Simulation summary

C18H14N2O4 (P-1) by r2SCAN+rVV10 → elastic stiffness constant C44 20.3 GPa, elastic stiffness constant C55 13.3 GPa, elastic stiffness constant C66 26.7 GPa, elastic stiffness constant C14 -10.6 GPa, elastic stiffness constant C15 2.3 GPa, elastic stiffness constant C16 -8.6 GPa
S2 Sn1 Zr1 (R-3m) by r2SCAN meta-GGA → energy width ΔE of the hyperbolic window 0.18 eV, average interband dielectric loss factor ε″ over the 800–2500 nm band 14
Ba4 O1 P2 (I4mm) by HSE06 hybrid DFT → calculated band-gap energy 1.27 eV
MgRhPt6 (P4/mmm) by r2SCAN meta-GGA → reflectance (λ = 450 nm) 66 %, reflectance (λ = 550 nm) 71 %, reflectance (λ = 633 nm) 73 %, reflectance (λ = 650 nm) 73 %
Cu2 Ga1 Pd1 (P4/mmm) by r2SCAN meta-GGA → elastic stiffness constant C11 191 GPa, elastic stiffness constant C12 161 GPa, elastic stiffness constant C13 137 GPa, elastic stiffness constant C33 193 GPa, elastic stiffness constant C44 65.9 GPa, elastic stiffness constant C66 81.7 GPa
In2 Mg1 S2 Se2 (R-3m) by r2SCAN+rVV10 → shear modulus G 16.6 GPa, Young's modulus (Y) 43.0 GPa, ν 0.30, crystallographic density D_x 4.43 g/cm3, K 33.4 GPa, Ranganathan–Ostoja-Starzewski anisotropy index 1.3
inverse spinel MgIn2O4 (P4_122) by r2SCAN meta-GGA → average QTAIM charge of Mg 1.76 e, average QTAIM charge of In 1.90 e, average QTAIM charge of O -1.39 e
K4 Nb3 O12 Pa1 (Im-3m) by r2SCAN meta-GGA → number of 4d electrons per niobium atom in filled states 2.5, mean energy of the filled niobium 4d states measured from the valence band edge -3.42 eV, number of 2p electrons per oxygen atom in filled states 4.9, mean energy of the filled oxygen 2p states measured from the valence band edge -2.08 eV